Calculated properties

Al6Co5Cr in Cmmm; r2SCAN; E_f: -0.45 eV per atom
KBa2Ni2F9 in R3m; r2SCAN+U; E_f: -3.25 eV per atom
CuFeLaC in P4/nmm; r2SCAN; E_f: -0.03 eV per atom
Y2NaSbO6 in R3; r2SCAN; E_f: -2.81 eV per atom
Pd5BaAs3 in Cmcm; r2SCAN; E_f: -0.68 eV per atom
thulium oxysulfide in P-3m1; r2SCAN; E_f: -3.60 eV per atom
Hf3Cu2Al3 in Cmcm; r2SCAN; E_f: -0.39 eV per atom
Mg2ScCSb in P4/mmm; r2SCAN; E_f: -0.51 eV per atom
Al2Pd6Ge in P4_2/mnm; r2SCAN; E_f: -0.64 eV per atom
Pd8Nb in I4/mmm; r2SCAN; E_f: -0.30 eV per atom
CuNa2KF8 in P-1; r2SCAN; E_f: -2.10 eV per atom
Ti4Nb2C3As3 in C2/c; r2SCAN; E_f: -0.95 eV per atom
AuAgCuMg in F-43m; r2SCAN; E_f: -0.21 eV per atom
Cd2AlTaO6 in P21/c; r2SCAN; E_f: -2.45 eV per atom
MnMo4 in I4/m; r2SCAN; E_f: 0.07 eV per atom
Ga3IrRh2Ti3 in P-62m; r2SCAN; E_f: -0.80 eV per atom